When a nearest-neighbor Ti_Si–V_C pair in 4H-carborundum (No. 186) (4H polytype, charge +1, spin 1/2, on the hexagonal site of C and the quasi-cubic site of Si, about Cs symmetry, nucleus: C with 4 Si at 1.88 to 1.90 Å, 5.74 Å from the atom with the most spin) is calculated with r2SCAN on HSE06 geometries, the net spin on the atom (in its Voronoi cell) is 0.013 electrons.
When Rh-site Cu at the [1-10] symmetric tilt Σ3 (111) grain boundary in CsCl-type RhAl (one solute atom per 0.61 nm²) is calculated with PBEsol (remark: not checked against measurements; the fracture surfaces are metastable), the Rice-Wang change in the work of separation per solute atom (negative if embrittling) (solute at its most stable site on either fracture surface) is -1.16 eV.
We ran transition-state theory on r2SCAN+rVV10 (no better than guessing on published processes) on the initial uptake of tetrakis(ethylmethylamido)hafnium after the inhibitor trimethoxy(propyl)silane (100 Pa; a full layer wherever it stays) on bare W(110) vs. amorphous Si3N4 (4.3 nm⁻² NH2, 4.3 nm⁻² NH) (precursor at 10 Pa) (remark: this method missed its lab check on sticking probabilities; first steps on ideal surfaces, not a film's selectivity; one patch of a glass that a learned potential made; the slab has a lower form; this approach missed its lab check on selectivity) and found that its log10 of the uptake rate on W(110) over that on Si3N4 (150 °C) is -16.9.
We ran r2SCAN (VASP) on interstitial copper at a coherent (111) twin boundary in germanium (No. 227) (charge +1, relative to its lowest site in the bulk) (remark: not checked against measurements) and found that its site energy (4.9 Å from the fault's middle, beside 6 Ge) is 0.002 eV, its site energy (7.0 Å from the fault's middle, beside 4 Ge) is 0.067 eV and its site energy (8.2 Å from the fault's middle, beside 6 Ge) is 0.009 eV.
We ran LAK ΔSCF on r2SCAN geometries on a Zn atom (with a share of the trapped electrons; neighbours O at 2.01, 2.07 and 2.07 Å; nearest metal Ga at 2.40 Å; 1.41 Å from the defect) at an O vacancy holding one H (charge -1; as H on metal; the missing O was bonded to 2 In and 1 Zn; nearest metals Zn at 1.4 Å, Ga at 1.5 Å, In at 2.4 Å, Zn at 2.9 Å and Zn at 3.5 Å) in amorphous InGaZnO4 (cooled at 3 K/ps) (remark: not checked against measurements; a learned potential made the glass; metals trap two of the electrons, and in HSE06 such forms are almost never as stable as charge +1; without the cell's charged background, about 0.2 eV higher per unit of positive charge) and found that its core-level Zn 2p binding-energy shift (relative to its element's mean in the defect-free film) is 0.04 eV.
When the reaction W(C6H6)2(g) + 2 SiH4(g) → WSi2(s) + 6 C2H2(g) + 4 H2(g) is calculated with r2SCAN+rVV10//rev-vdW-DF2 (remark: this method missed its lab check, putting depositions too far uphill), the electronic reaction energy is 10.96 eV, the reaction free energy with each gas at 1 bar (200 °C) is 5.19 eV, the reaction free energy with each gas at 1 bar (300 °C) is 4.12 eV and the reaction free energy with each gas at 1 bar (400 °C) is 3.03 eV.
When the reaction PH3(g) → PH2* + H* (dissociative adsorption; PH2 goes to the Si rest atom and H to the Si adatom) at an adatom and the nearest rest atom (bare Si and bare Si) on bare Si(111)-(2×2) surface with adatoms (1.54 nm² cell) is calculated with HSE06-D3(BJ)//r2SCAN+rVV10 (remark: not checked against measurements; the path was followed in a higher electronic state; the surface has already gained unpaired spins), the adsorption energy before reaction (negative if bound) is -0.84 eV.
When a freestanding Hf0.5Zr0.5O2 membrane with (001) faces and 12 cation layers, derived from the monoclinic P21/c polymorph (Hf and Zr in alternate planes, bare) is calculated with r2SCAN+rVV10 (remark: not checked against measurements; the k-mesh can miss a band edge), the electron affinity (from the bulk band edge, face with the higher vacuum level) is 3.49 eV and the electron affinity (from the bulk band edge, face with the lower vacuum level) is 3.20 eV.